First-principles data

gas-phase dissociative ionization e⁻ + Ir(thd)(CO) → Ir(CO) + thd⁺ (rearranged) + 2 e⁻, thd: 2,2,6,6-tetramethyl-3,5-heptanedionato | B2GP-PLYP-D3(BJ)//ωB97X-D3(BJ) (remark: not checked against measurements) | thermodynamic threshold (T = 0 K) 9.80 eV
gas-phase dissociative ionization e⁻ + InMe2(SH) → InMe2 + SH⁺ + 2 e⁻ | r²SCAN-D4//ωB97X-D3(BJ) (remark: not checked against measurements) | thermodynamic threshold (T = 0 K) 13.68 eV
the gas-phase dissociative ionization e⁻ + AlH3(NH3) → AlH2(NH3)⁺ + H + 2 e⁻ | CCSD(T)//ωB97X-D3(BJ) (remark: not checked against measurements) | thermodynamic threshold (T = 0 K) 9.26 eV
gas-phase ion-pair formation e⁻ + ZrCl3(acac) → ZrCl3⁺ + acac⁻ + e⁻, acac: acetylacetonato | r²SCAN-D4//ωB97X-D3(BJ) (remark: not checked against measurements) | thermodynamic threshold (T = 0 K) 10.17 eV
gas-phase electron-impact dissociative ionization e + SnCl2(OH)2 → SnCl(OH)2⁺ + Cl + 2e | PBE0-D3(BJ)//ωB97X-D3(BJ) (remark: not checked against measurements) | thermodynamic threshold (T = 0 K) 11.89 eV
gas-phase dissociative electron attachment e⁻ + MoCp(allyl)(CO)2 → Mo(allyl)(CO)2⁻ + Cp | PBE0-D3(BJ)//ωB97X-D3(BJ) (remark: not checked against measurements) | thermodynamic threshold (T = 0 K) 2.96 eV
ion-pair production in the gas phase (e + SiClBr2I → SiClBr2⁺ + I⁻ + e) | B2GP-PLYP-D3(BJ)//ωB97X-D3(BJ) (remark: not checked against measurements) | thermodynamic threshold (T = 0 K) 7.72 eV
gas-phase dissociative electron attachment e⁻ + Me-amd → CH3NC(CH3)NCH2⁻ + H, parent molecule: the neutral radical of the N,N'-dimethylacetamidinato ligand | ωB97M-V//ωB97X-D3(BJ) (remark: not checked against measurements) | thermodynamic threshold (T = 0 K) 1.61 eV
reaction ScO(OH)(g) + e⁻ → Sc(OH)⁻(g) + O(g) | ωB97M-V//ωB97X-D3(BJ) (remark: not checked against measurements) | thermodynamic threshold (T = 0 K) 6.06 eV
the gas-phase dissociative electron attachment e⁻ + SnH2 → SnH⁻ + H | B2GP-PLYP-D3(BJ)//ωB97X-D3(BJ) (remark: not checked against measurements) | thermodynamic threshold (T = 0 K) 1.41 eV
gas-phase ion-pair formation e⁻ + GeMe2Cl2 → GeMe2Cl⁺ + Cl⁻ + e⁻ | PBE0-D3(BJ)//ωB97X-D3(BJ) (remark: not checked against measurements) | thermodynamic threshold (T = 0 K) 7.63 eV
the gas-phase dissociative electron attachment e⁻ + Bi(vinyl) → Bi⁻ + C2H3 | PBE0-D3(BJ)//ωB97X-D3(BJ) (remark: not checked against measurements) | thermodynamic threshold (T = 0 K) 1.06 eV